At the r2SCAN+rVV10 level, a surface Si atom (bonded to F and 2 Si, and to C of the adsorbate; 1.4 Å below the adsorbate-free surface's top heavy atom) beside reacted pyridine (inserted into a surface Si-Si bond) on fluorine-passivated Si(100)-2×1 surface with a single F on every dimer atom (coverage 0.85 per nm²) (remark: other products may be lower) shows a bond length Si-F of 1.61 Å, a shortest bond length Si-Si of 2.34 Å, a longest bond length Si-Si of 2.37 Å and a bond length Si-C (to the adsorbate) of 1.96 Å.